DFT results

Task: estimate the HSE06 on r2SCAN geometries result for substitutional Ca solute on the Ga site at the (0001) growth fault (I1) in hexagonal GaN (P6₃mc, #186) (in the q = -1 charge state) (remark: not checked against measurements).
Answer: dopant segregation energy at the site closest to the fault plane, taken from the side of the polar fault with the lower dopant energy, negative values meaning segregation is favored 0.073 eV and minimum segregation energy over sites near the planar fault, for the side of the polar fault on which the defect has the lower energy, negative if bound to the fault -0.002 eV

Q: What does PBEsol on rescaled r2SCAN geometries (VASP) give for Hf replacing Si at the coherent twin interface with (111) twin plane in cubic Si (Fd-3m, #227) (in the q = 0 charge state) (remark: not checked against measurements; a lower structure may be missing)?
A: The segregation energy at the site closest to the fault plane (negative = bound) is -0.041 eV and the segregation energy at the lowest-energy site near the fault (negative = bound) is -0.731 eV.